Calculated properties

With HSE06, we obtain for Rb2BaCeS4 (Imma, orthorhombic) a calculated minimum direct band gap of 1.99 eV, a calculated fundamental gap including spin–orbit effects of 1.87 eV and a calculated SOC-corrected minimum direct gap of 1.88 eV.
With r2SCAN, we obtain for Mg7Ti (Fm-3m) a bulk modulus of 44 GPa.
With r2SCAN, we obtain for ordered LaNiSb0.5As0.5 (P-6m2, hexagonal) a PDOS(E_F) of arsenic 4p orbitals per eV per atom of As of 0.084.
Calculations on Ba8EuB6N12 (Pm-3m, cubic) with r²SCAN+U yield an average spin moment per Eu atom including induced moments of 6.98 Bohr magnetons.
With r2SCAN, we obtain for Sr8Cu3In4N5 (Immm, orthorhombic) a rigidity modulus of 29.3 GPa, an E-modulus of 74.4 GPa, a Poisson's ratio ν of 0.27, a calculated density of 5.26 g/cc, a bulk modulus of elasticity of 53.6 GPa and an A^U of 0.08. In the lab, it shows a density of 5.26 g/cm³ (orthorhombic, single crystal, calculated from X-ray cell).
Calculations on C8H7ClFNO (Cc, monoclinic) with r²SCAN+rVV10 yield an electron band mass of 4.70 m₀.
Calculations on CsCd2F6 (P-31m, trigonal) with r2SCAN yield a L* value of 50, an a* of 11, a b* of 78 and a C*_ab of 79.
Calculations on TiTaO4 (I41md, tetragonal) with GW (G0W0 from HSE06) yield a calculated VBM–CBM gap of 2.4 eV.